MACE-MPA-0 (machine-learned potential) predicts that Mo1 Ni5 (space group #65) has a shear modulus (Hill average) of 94.25 GPa, a Young's modulus (Hill average) of 245.0 GPa, a Poisson's ratio (Hill average) of 0.300, a longitudinal speed of sound in a polycrystal of 5.960 km/s, a transverse speed of sound in a polycrystal of 3.187 km/s and an elastic Debye temperature of 468.0 K.
optB88-vdW predicts that Ag1 Au1 In1 Pd1 (space group #47) has a density of states within about 0.2 eV of the Fermi level of 0.406 states/eV per atom and a mean Fermi velocity of 7.466 10⁵ m/s.
r²SCAN predicts that Hf1 Zn4 Zr3 (space group #123) has a volume of 18.2 Å³ per atom.
HSE06 gives Mg1 Pd1 Pt1 Sn1 (space group #47) a theoretical band gap of 0.00 eV.
HSE06 gives YSc3Ag4 (space group P4/mmm) a density of states within about 0.2 eV of the Fermi level of 0.555 states/eV per atom.
B1WC gives Ba3OS2 (space group P-3m1) a theoretical band gap of 3.05 eV.
HISS gives Al1 As5 Ga2 In2 (space group #8) a hole mass (harmonic mean over directions) of 0.180 m_e and an energy of mixing from Al3Ga2As5 and In3Ga2As5 in the Imm2 structure of 2.970 meV/atom.
rVV10 gives Ge3C (space group R-3m) (on the lattice of Si3C) a density of states within about 0.2 eV of the Fermi level of 0.208 states/eV per atom.
GGA-PBEsol predicts that CdGa4Sb4Se (space group R3m) has a lowest optical phonon at the zone centre (negative if imaginary) of 28.79 cm⁻¹, a mean lattice thermal conductivity at 300 K of 10.20 W/(m K), a lattice thermal conductivity across the c axis at 300 K of 11.63 W/(m K) and a mean lattice thermal conductivity at 300 K with a single isotope of each element of 10.37 W/(m K).
GGA-PBEsol gives ilmenite-type MnNiO3 (space group R-3) (-1% biaxial strain in the (0001) plane) a net moment of 0.20 μB per atom. In experiments on unstrained MnNiO3 (R-3), the saturation moment per atom is 0.088 μB (298 K, room temperature, not ground state).
HSE06 predicts that WCu4 (space group I4/mmm) (remark: doubtful: it includes the strain energy of another functional's geometry) has an energy of formation of 0.22 eV per atom.
WC gives C1 N4 Nb4 Ta1 (space group #156) a density of states within about 0.2 eV of the Fermi level of 0.308 states/eV per atom.
GFN1-xTB (tight binding) gives As1 Ga5 N1 P3 (space group #44) (remark: without LO-TO splitting) a top optical phonon of 379 cm⁻¹.
HSE06 gives Al1 In3 (space group #194) (remark: doubtful: the cell and its end members may not have kept one structure) an energy of mixing from Al and In in the P63/mmc structure of 113.2 meV/atom.
v2-sregTM predicts that Br4 I2 Na2 Te1 (space group #12) has a mean electron mass of 0.78 electron masses.
GGA-PBEsol predicts that Cu1 Ru1 (space group #123) (on the lattice of RuIr) has a density of states within about 0.2 eV of the Fermi level of 1.625 states/eV per atom, a mean Fermi velocity of 3.162 10⁵ m/s and a largest spin moment on one atom of 0.078 μB.